First-principles data

At the hybrid DFT (HSE06) level, VTe2 (P6_3mc, #186) (biaxial ε_∥ = +0.75%, (0001) plane) (remark: doubtful) shows a magnetic moment per atom of 0.46 μB per atom.
At the mBEEF level, Ta4FeCu3 (Pmmm, #47) shows a magnetic moment per atom of 0.17 μB per atom.
At the SCAN+rVV10 level, FeRh2Al (P4/mmm, #123) shows a magnetic moment per atom of 1.10 μB per atom.
According to OFR2, VPd5Te (P4/mmm, #123) (uniaxial [001] strain of +1.5%) has a magnetic moment per atom of 0.00 μB per atom.
According to DFT-PBEsol, Mn2CoPd9 (P4/mmm) has a magnetic moment per atom of 1.02 μB per atom.
At the LDA (VWN) level, CeSF (P4/nmm) shows a magnetic moment per atom of 0.30 μB per atom.
According to DFT-PBEsol, NiVO4 (C2/m, #12) has a magnetic moment per atom of 0.09 μB per atom.
According to DFT-PBEsol, Cr5Ir (P4/mmm) has a magnetic moment per atom of 0.04 μB per atom.
According to v2-sregTM, Ir3PtMn (R3m, #160) (under 2.5 GPa pressure) has a magnetic moment per atom of 0.28 μB per atom.
According to DFT (LDA), CsVSe2 (C2/c, #15) (ferromagnetically ordered) has a magnetic moment per atom of 0.11 μB per atom.
At the r2SCAN+rVV10 level, LaMnSbO6 (P312, #149) (biaxial ε_∥ = -1%, (0001) plane) shows a magnetic moment per atom of 0.33 μB per atom.
According to DFT (LDA), Fe4Co5 (I4/mmm, #139) has a magnetic moment per atom of 2.10 μB per atom.
According to DFT-PBEsol, DyPdAl2 (Cmcm) has a magnetic moment per atom of 1.23 μB per atom.
At the DFT-PBEsol level, V3Fe2Pt (P3m1, #156) shows a magnetic moment per atom of 0.18 μB per atom.
At the SCAN+rVV10 level, AgSmS2 (R-3m) shows a magnetic moment per atom of 1.25 μB per atom.
At the DFT-PBEsol level, Re4S2Se5Te (P3m1) shows a magnetic moment per atom of 0.04 μB per atom.
According to DFT-PBEsol, UPtPb (P-62m, #189) has a magnetic moment per atom of 0.91 μB per atom.
According to PBEsol+SOC, FeNi7B4 (Cmm2, #35) has a magnetic moment per atom of 0.15 μB per atom.
At the hybrid DFT (HSE06) level, Sr2CoWO6 (Fm-3m) (+1.6% biaxial strain in the (001) plane) shows a magnetic moment per atom of 0.30 μB per atom.
According to DFT (r2SCAN), CsCr5Se8 (C2/m, #12) (under 2 GPa pressure) has a magnetic moment per atom of 1.07 μB per atom.
At the N12 level, RbMnCl3 (P4/mbm, #127) (up-up-down spin configuration) shows a magnetic moment per atom of 0.33 μB per atom.
According to r2SCAN+rVV10, Ni9ZnSb2 (P4/mmm) has a magnetic moment per atom of 0.08 μB per atom.
At the DFT-PBEsol level, BaLaMn2S5 (P4/mmm, #123) (under biaxial strain of +1.5% in the (001) plane, other dimensions fixed) shows a magnetic moment per atom of 0.97 μB per atom.
According to optB88-vdW, TiAgF6 (P-1, #2) has a magnetic moment per atom of 0.12 μB per atom.